Calculated properties

CaMgSn2O6 [C2/m, #12], 2 + 2 superlattice
functional: HSE06 hybrid DFT
remark: doubtful
hole conductivity effective mass (directional harmonic mean): 2.881 m0

ScAlTe3 [Pmm2, #25], 2 + 2 superlattice
functional: HSE06 hybrid DFT
calculated band gap: 1.81 eV

MgGeSbAs [I2_12_12_1, #24], 1 + 1 superlattice
functional: PET-MAD-S 1.6 (machine-learned potential)
elastic-constant Debye temperature TD: 251.3 K

ScInTe2 [P-3m1, #164], 1 + 1 superlattice
functional: HSE06 hybrid DFT
remark: doubtful: it includes the strain energy of another functional's geometry
ΔHf: -0.99 eV per atom